Cu6Zn (R-3m), (11-20) surface, 6.4 Å film
functional: DFT-PBEsol
γ_surf: 1.77 J m-2

(100) BCT-ZnO surface, thickness t = 5.5 Å
functional: MACE-MPA-0 (machine-learned potential)
γ_surf: 0.53 J m-2

ScGa2AlO6 (R3), Zr substituting for Sc, 1 in 4
functional: DFT-PBE
lattice parameter a: 5.127 Å
c: 13.65 Å
mean dopant–neighbour distance over the 6 closest atoms: 2.126 Å
volumetric strain based on volume per atom: 2.008 %

(001) intermetallic Ni2Cu5 surface (C2/m, #12), thickness t = 14.9 Å
functional: WC
density of states within about 0.2 eV of the Fermi energy: 0.643 states/eV per atom